DFT results

hydrogen-passivated (2×1) reconstruction of the silicon (001) surface, outside the reaction site, reaction C2H2(g) → C2H2* (addition to dangling bonds; one C atom bonds to each site) at the two atoms of one dimer (bare Si and bare Si), 2.36 nm² cell
functional: RPBE//r2SCAN+rVV10
remark: not checked against measurements
adsorption energy before reaction (negative if bound): -0.04 eV
reaction energy with the separated reactants as the zero of energy, to the product: -2.48 eV

amorphous SiO2 with 4.1 Si-CH3 per nm², etch step (*O)3Si(CH3) + HF(g) → (*O)2SiF(CH3) + *OH (HF breaking the Si-O back bond), at the Si that starts bonded to O at 1.61, O at 1.64, O at 1.66 and C at 1.84 Å, whose 1.66 Å bond breaks, 1.45 nm² cell
functional: r2SCAN+rVV10
remark: not checked against measurements; one patch of a glass that a learned potential made; one site of one small amorphous model
reactant adsorption energy (negative if bound): -0.44 eV
reaction energy from separated reactants to product at the most favorable site found: -1.86 eV